{"compound": "Y2Cu6Al", "space_group": "P-3m1", "method": "r2SCAN", "E_f [eV per atom]": -0.2}
{"compound": "Ag3ReBr2F6", "space_group": "C2/m, no. 12", "method": "HSE06", "calculated direct gap Eg^dir [eV]": 1.43}